Computed values

Q: What does hybrid DFT (HSE06) give for a germanium–titanium defect pair (Ge_{Ga}–Ti_{Ga}) in beta-Ga2O3 (C2/m) (charge +1, spin 1/2, on the Ga site with 4 O at a mean 1.84 Å and the Ga site with 6 O at a mean 2.00 Å, about C1 symmetry, nucleus: Ti with 6 O at 1.96 to 2.13 Å, part of the defect and with the most spin) (remark: transition-metal guests' couplings missed their lab check; much of the isotropic part may be the PAW potential's error; the orbital term is left out, and may be large)?
A: The ⁴⁷Ti principal hyperfine coupling constant (smallest in magnitude) is 21.5 MHz, the principal titanium-47 hyperfine parameter of intermediate magnitude is 29.8 MHz, the principal titanium-47 hyperfine parameter of greatest magnitude is 78.5 MHz and the core contribution to A_iso(⁴⁷Ti) is 61.0 MHz.